DFT results

As$_2$CdLa$_2$MnO$_2$ (P-4m2, No. 115) by r2SCAN shifted to the HSE06 gap => long-wavelength index of refraction 2.97, high-frequency dielectric constant 8.81, RI at 589 nm 3.57, double refraction at long wavelengths 0.172, birefringence at 589 nm 0.371, threshold energy for direct absorption of 1 per micrometer 1.95 eV
Cu2ZnSiSe4 (Pmn21) by r2SCAN shifted to the HSE06 gap => long-wavelength index of refraction 2.69, high-frequency dielectric constant 7.26, RI at 589 nm 2.97, double refraction at long wavelengths 0.084, birefringence at 589 nm 0.198, threshold energy for direct absorption of 1 per micrometer 1.90 eV
MgCdI4 (R-3m) by r2SCAN shifted to the HSE06 gap + SOC => long-wavelength index of refraction 2.13, high-frequency dielectric constant 4.56, RI at 589 nm 2.22, double refraction at long wavelengths 0.034, birefringence at 589 nm 0.040, Abbe coefficient 19
AsF$_6$NaRb$_2$ (Fm-3m, No. 225) by r2SCAN shifted to the HSE06 gap => long-wavelength index of refraction 1.57, high-frequency dielectric constant 2.47, RI at 589 nm 1.59, Abbe coefficient 41, threshold energy for direct absorption of 1 per micrometer 6.08 eV, calculated absorption onset relative to the band gap 0.10 eV
strontium plutonium oxide Sr$_6$PuO$_8$ (Fm-3m, No. 225) by r2SCAN shifted to the HSE06 gap => long-wavelength index of refraction 1.76, high-frequency dielectric constant 3.09, RI at 589 nm 1.78, Abbe coefficient 48, threshold energy for direct absorption of 1 per micrometer 4.16 eV, calculated absorption onset relative to the band gap 0.53 eV
cadmium zinc oxide CdZn$_2$O$_3$ (Cc, No. 9) by r2SCAN shifted to the HSE06 gap => long-wavelength index of refraction 2.11, high-frequency dielectric constant 4.44, RI at 589 nm 2.29, double refraction at long wavelengths 0.018, birefringence at 589 nm 0.013, threshold energy for direct absorption of 1 per micrometer 1.73 eV
CdCl$_2$IK (Cmcm, No. 63) by r2SCAN+rVV10 shifted to the HSE06 gap => long-wavelength index of refraction 1.90, high-frequency dielectric constant 3.62, RI at 589 nm 1.96, double refraction at long wavelengths 0.062, birefringence at 589 nm 0.087, Abbe coefficient 20
OSeSrZn (P6$_3$mc, No. 186) by r2SCAN shifted to the HSE06 gap => long-wavelength index of refraction 2.16, high-frequency dielectric constant 4.68, RI at 589 nm 2.26, double refraction at long wavelengths 0.165, birefringence at 589 nm 0.209, Abbe coefficient 16
europium molybdenum oxide Eu$_2$Mo$_4$O$_{15}$ (P-1, No. 2) by r2SCAN shifted to the HSE06 gap => long-wavelength index of refraction 1.98, high-frequency dielectric constant 3.94, RI at 589 nm 2.05, double refraction at long wavelengths 0.066, birefringence at 589 nm 0.079, Abbe coefficient 16
F$_3$KOV (C2/m, No. 12) by r2SCAN+U shifted to the HSE06 gap => long-wavelength index of refraction 1.57, high-frequency dielectric constant 2.48, RI at 589 nm 1.59, double refraction at long wavelengths 0.244, birefringence at 589 nm 0.261, Abbe coefficient 48
Sr2Pb(OH)8 (P21/c) by r2SCAN shifted to the HSE06 gap => long-wavelength index of refraction 1.71, high-frequency dielectric constant 2.93, RI at 589 nm 1.74, double refraction at long wavelengths 0.019, birefringence at 589 nm 0.020, Abbe coefficient 36
rubidium potassium lead bromide RbKPbBr$_4$ (I4mm, No. 107) by r2SCAN shifted to the HSE06 gap + SOC => long-wavelength index of refraction 1.93, high-frequency dielectric constant 3.73, RI at 589 nm 2.05, double refraction at long wavelengths 0.115, birefringence at 589 nm 0.166, threshold energy for direct absorption of 1 per micrometer 1.88 eV
GdCrTeO6 (P-31c) by r2SCAN+U shifted to the HSE06 gap => long-wavelength index of refraction 1.95, high-frequency dielectric constant 3.82, RI at 589 nm 1.99, double refraction at long wavelengths 0.074, birefringence at 589 nm 0.081, Abbe coefficient 39
sodium aluminum antimonide Na$_3$AlSb$_2$ (Ibam, No. 72) by r2SCAN+rVV10 shifted to the HSE06 gap => long-wavelength index of refraction 2.94, high-frequency dielectric constant 8.67, RI at 589 nm 3.88, double refraction at long wavelengths 0.227, birefringence at 589 nm 0.439, threshold energy for direct absorption of 1 per micrometer 1.65 eV
rubidium cadmium palladium fluoride Rb$_3$Cd$_2$PdF$_9$ (P-3m1, No. 164) by r2SCAN shifted to the HSE06 gap => long-wavelength index of refraction 1.55, high-frequency dielectric constant 2.40, RI at 589 nm 1.57, double refraction at long wavelengths 0.013, birefringence at 589 nm 0.019, Abbe coefficient 39
NaNiPaSe3 (Cmcm) by r2SCAN shifted to the HSE06 gap => long-wavelength index of refraction 3.05, high-frequency dielectric constant 9.29, RI at 589 nm 3.63, double refraction at long wavelengths 0.736, birefringence at 589 nm 1.396, threshold energy for direct absorption of 1 per micrometer 1.43 eV
INbO$_2$ (Pnma, No. 62) by r2SCAN+rVV10 shifted to the HSE06 gap => long-wavelength index of refraction 2.52, high-frequency dielectric constant 6.34, RI at 589 nm 2.87, double refraction at long wavelengths 0.115, birefringence at 589 nm 0.243, threshold energy for direct absorption of 1 per micrometer 1.92 eV
Sr8As5I (I-4) by r2SCAN+rVV10 shifted to the HSE06 gap => long-wavelength index of refraction 2.76, high-frequency dielectric constant 7.62, RI at 589 nm 3.42, double refraction at long wavelengths 0.027, birefringence at 589 nm 0.081, threshold energy for direct absorption of 1 per micrometer 2.17 eV
magnesium manganese oxide MgMn$_4$O$_8$ (Imm2, No. 44) by r2SCAN+U shifted to the HSE06 gap => long-wavelength index of refraction 2.23, high-frequency dielectric constant 4.99, RI at 589 nm 2.38, double refraction at long wavelengths 0.183, birefringence at 589 nm 0.190, threshold energy for direct absorption of 1 per micrometer 2.51 eV
magnesium iron vanadium oxide Mg$_3$Fe$_4$V$_6$O$_{24}$ (P-1, No. 2) by r2SCAN+U shifted to the HSE06 gap => long-wavelength index of refraction 2.09, high-frequency dielectric constant 4.38, RI at 589 nm 2.18, double refraction at long wavelengths 0.063, birefringence at 589 nm 0.070, Abbe coefficient 17
zinc platinum oxide Zn$_2$PtO$_4$ (Imma, No. 74) by r2SCAN shifted to the HSE06 gap => long-wavelength index of refraction 2.23, high-frequency dielectric constant 4.96, RI at 589 nm 2.31, double refraction at long wavelengths 0.133, birefringence at 589 nm 0.141, threshold energy for direct absorption of 1 per micrometer 3.45 eV
radium indium fluoride RaIn$_2$F$_8$ (C2/m, No. 12) by r2SCAN shifted to the HSE06 gap => long-wavelength index of refraction 1.59, high-frequency dielectric constant 2.52, RI at 589 nm 1.60, double refraction at long wavelengths 0.014, birefringence at 589 nm 0.015, Abbe coefficient 77
O$_9$S$_3$Sr (P2$_1$, No. 4) by r2SCAN shifted to the HSE06 gap => long-wavelength index of refraction 1.62, high-frequency dielectric constant 2.63, RI at 589 nm 1.64, double refraction at long wavelengths 0.052, birefringence at 589 nm 0.055, Abbe coefficient 46
GeI$_2$TbTm (P3m1, No. 156) by r2SCAN+rVV10 shifted to the HSE06 gap => long-wavelength index of refraction 3.35, high-frequency dielectric constant 11.2, RI at 589 nm 2.82, double refraction at long wavelengths 0.814, birefringence at 589 nm 0.469, threshold energy for direct absorption of 1 per micrometer 0.93 eV
BaSr2OsO6(O2) (P2/m) by r2SCAN shifted to the HSE06 gap => long-wavelength index of refraction 2.59, high-frequency dielectric constant 6.69, RI at 589 nm 2.63, double refraction at long wavelengths 0.109, birefringence at 589 nm 0.516, threshold energy for direct absorption of 1 per micrometer 1.24 eV
BrLiSrTe (R-3m, No. 166) by r2SCAN+rVV10 shifted to the HSE06 gap => long-wavelength index of refraction 2.06, high-frequency dielectric constant 4.24, RI at 589 nm 2.15, double refraction at long wavelengths 0.018, birefringence at 589 nm 0.024, Abbe coefficient 16
MnFe2(PO4)2·2H2O (P-1) by r2SCAN+U shifted to the HSE06 gap => long-wavelength index of refraction 1.73, high-frequency dielectric constant 2.99, RI at 589 nm 1.75, double refraction at long wavelengths 0.026, birefringence at 589 nm 0.026, Abbe coefficient 56
LiAc2RuO6 (C2/m) by r2SCAN shifted to the HSE06 gap => long-wavelength index of refraction 2.30, high-frequency dielectric constant 5.28, RI at 589 nm 2.43, double refraction at long wavelengths 0.033, birefringence at 589 nm 0.056, threshold energy for direct absorption of 1 per micrometer 2.84 eV
potassium strontium iridium hydride KSrIrH$_6$ (F-43m, No. 216) by r2SCAN shifted to the HSE06 gap + SOC => long-wavelength index of refraction 1.86, high-frequency dielectric constant 3.47, RI at 589 nm 1.90, Abbe coefficient 32, threshold energy for direct absorption of 1 per micrometer 4.92 eV, calculated absorption onset relative to the band gap 0.71 eV
lanthanum gallium aluminum oxide La$_8$GaAl$_7$O$_{24}$ (Pm-3m, No. 221) by r2SCAN shifted to the HSE06 gap => long-wavelength index of refraction 2.04, high-frequency dielectric constant 4.18, RI at 589 nm 2.08, Abbe coefficient 42, threshold energy for direct absorption of 1 per micrometer 5.74 eV, calculated absorption onset relative to the band gap 0.90 eV
Ge$_2$O$_7$Tb$_2$ (P4$_1$2$_1$2, No. 92) by r2SCAN shifted to the HSE06 gap => long-wavelength index of refraction 1.82, high-frequency dielectric constant 3.32, RI at 589 nm 1.84, double refraction at long wavelengths 0.019, birefringence at 589 nm 0.020, Abbe coefficient 52
AgInGeO4 (I-4) by r2SCAN shifted to the HSE06 gap => long-wavelength index of refraction 1.82, high-frequency dielectric constant 3.31, RI at 589 nm 1.89, double refraction at long wavelengths 0.054, birefringence at 589 nm 0.055, threshold energy for direct absorption of 1 per micrometer 2.64 eV